Calculated properties

- NTa (P-62m, hexagonal), Cr_i: DFT-r2SCAN partial charge on chromium from Bader analysis 0.55 e, Cr magnetic moment 0 Bohr magnetons, defect relaxation volume 12.2 Å³, closest Cr-N contact 2.17 Å, closest Cr-Ta contact 2.23 Å
- MoP (P-6m2), Cr on Mo's site: DFT-r2SCAN partial charge on chromium from Bader analysis 0.88 e, Cr magnetic moment 0.68 Bohr magnetons, defect relaxation volume -3.7 Å³, closest Cr-P contact 2.40 Å
- RhAl (Pm-3m), Cr migration by the vacancy mechanism, on Rh's site, paired with a vacancy of Rh: DFT-r2SCAN chromium Bader net charge in the minimum-energy state 0.16 e, Cr magnetic moment in the lowest-energy configuration 2.96 Bohr magnetons, defect-induced volume change upon relaxation, lowest-energy state -2.3 Å³, shortest Cr-Al distance in the lowest-energy state 2.62 Å, shortest Cr-Rh distance in the lowest-energy state 2.93 Å
- Si2Zr (Cmcm, orthorhombic), Cr_Si, energetically preferred site among the inequivalent ones: DFT-r2SCAN partial charge on chromium from Bader analysis 0.41 e, Cr magnetic moment 3.62 Bohr magnetons, defect relaxation volume 3.5 Å³, closest Cr-Si contact 2.60 Å, closest Cr-Zr contact 2.90 Å
- NbSi2 (P6222, hexagonal), vacancy-mediated migration of Cr, replacing niobium, with a niobium-site vacancy as its partner: DFT-r2SCAN chromium Bader net charge in the minimum-energy state 0.53 e, Cr magnetic moment in the lowest-energy configuration 0.66 Bohr magnetons, defect-induced volume change upon relaxation, lowest-energy state -12.8 Å³, shortest Cr-Si distance in the lowest-energy state 2.51 Å, shortest Cr-Nb distance in the lowest-energy state 3.22 Å
- C2SiTi3 (P63/mmc, hexagonal), vacancy-mediated migration of Cr, replacing silicon, with a silicon-site vacancy as its partner: DFT-r2SCAN Bader atomic charge of chromium in the transition-state configuration -0.24 e, Cr magnetic moment at the saddle point 3.18 Bohr magnetons, relaxation volume ΔV_rel at the transition state 3.9 Å³, shortest Cr–Ti separation in the transition-state geometry 2.45 Å, shortest Cr–Si separation in the transition-state geometry 2.50 Å